{"compound": "Al2GaInSb4", "space_group": "P-4m2, tetragonal", "method": "GGA-PBE", "frequency of the lowest Γ-point optical mode (negative values denote imaginary frequencies) [1/cm]": 41.12}
{"compound": "MgLiAs", "space_group": "P4/nmm, tetragonal", "method": "GGA-PBEsol", "frequency of the lowest Γ-point optical mode (negative values denote imaginary frequencies) [1/cm]": 108.0}
{"compound": "Hf2SrSnO6", "space_group": "Amm2, orthorhombic", "method": "GGA-PBE", "frequency of the lowest Γ-point optical mode (negative values denote imaginary frequencies) [1/cm]": -91.32}
{"compound": "cubic Na3SbSe4", "space_group": "I-43m", "method": "GGA-PBEsol", "frequency of the lowest Γ-point optical mode (negative values denote imaginary frequencies) [1/cm]": 58.61}